DFT results

Na6FeO4 in P63mc was studied in PBE+U, where its total magnetic moment per atom equals 0.00 Bohr magnetons per atom.